DFT results

gas-phase reaction GaMe2(acac) → GaMe2 + acac, acac: acetylacetonato by PBE0-D3(BJ) => Ga-O distance to the leaving ligand in the reactant 1.956 Å, total Wiberg-Mayer bond order to the leaving ligand 0.96, Bader charge on the leaving ligand in the reactant -0.71 e, electronic dissociation energy to unrelaxed fragments 522 kJ/mol
gas-phase reaction Ga(OAc) → Ga + OAc by PBE0-D3(BJ) => Ga-O distance to the leaving ligand in the reactant 2.127 Å, total Wiberg-Mayer bond order to the leaving ligand 0.79, Bader charge on the leaving ligand in the reactant -0.75 e, electronic dissociation energy to unrelaxed fragments 461 kJ/mol
the gas-phase reaction Ga(NMe2)(OiPr)2 → Ga(NMe2)(OiPr) + OiPr by PBE0-D3(BJ) => Ga-O distance to the leaving ligand in the reactant 1.778 Å, total Wiberg-Mayer bond order to the leaving ligand 0.81, relaxed force constant of the bond that breaks 353 N/m, Bader charge on the leaving ligand in the reactant -0.64 e, electronic dissociation energy to unrelaxed fragments 376 kJ/mol
gas-phase reaction GaH2(OMe) → GaH2 + OMe by PBE0-D3(BJ) => Ga-O distance to the leaving ligand in the reactant 1.775 Å, total Wiberg-Mayer bond order to the leaving ligand 0.90, relaxed force constant of the bond that breaks 376 N/m, Bader charge on the leaving ligand in the reactant -0.65 e, electronic dissociation energy to unrelaxed fragments 399 kJ/mol
gas-phase reaction GaMe2(OiPr) → GaMe2 + OiPr by PBE0-D3(BJ) => Ga-O distance to the leaving ligand in the reactant 1.792 Å, total Wiberg-Mayer bond order to the leaving ligand 0.85, relaxed force constant of the bond that breaks 340 N/m, Bader charge on the leaving ligand in the reactant -0.67 e, electronic dissociation energy to unrelaxed fragments 408 kJ/mol